MoSi2 in I4/mmm, Mo-Si divacancy by RPBE (remark: the same calculation in r2SCAN missed its lab check on diffusion in compounds; a lower path may exist; uses lower magnetic states in which it wasn't relaxed; may not be converged with the cell's size) => activation energy for diffusion in the basal plane (formation + migration), stoichiometric crystal at 300 °C 7.28 eV, defect formation energy plus migration barrier along the c axis, stoichiometric crystal at 300 °C 8.16 eV
the Si vacancy on Si-terminated C11b WSi2(112), top atoms shifted to the lowest form found in the cut's own cell by RPBE (remark: the same calculation in r2SCAN missed its lab check on pure metals' adatoms; may depend on the cell's size; this form of the face wouldn't be stable in equilibrium; may not be converged with the cell's size) => diffusion activation energy parallel to [11-1], including the defect formation energy, for the stoichiometric crystal at 300 °C 1.72 eV, Arrhenius activation energy for diffusion (formation + migration) at right angles to [11-1], stoichiometric material at 300 °C 1.04 eV